First-principles data

According to r²SCAN+U, Sr₅Mn₃O₁₂F (P6₃/m) has a convex hull distance ΔE_hull of 4 meV per atom and a ρ_calc of 4.26 g cm⁻³.
At the DFT-HSE06 level, Tl2CoNp3O12 (C2/m) shows a calculated bandgap of 2.70 eV.
According to DFT-r2SCAN, La16Co5Ir3 (Cm) has a density of states at the Fermi level with spin-orbit coupling of 0.96 per eV per atom and a cohesion energy calculated with SO coupling of 4.53 eV per atom.
At the DFT-r2SCAN level, Zr4PtSi (P4/mcc) shows a Vzz at the Zr nucleus of 6.02 ×10²¹ V/m², an asymmetry parameter η of the Zr EFG tensor of 0.55, a Zr quadrupolar coupling magnitude of 25.6 MHz, a position of the highest-frequency peak in the zirconium NQR spectrum of 7.29 MHz, a Vzz at the Si nucleus of 4.70 ×10²¹ V/m² and an asymmetry parameter η of the Si EFG tensor of 0.00.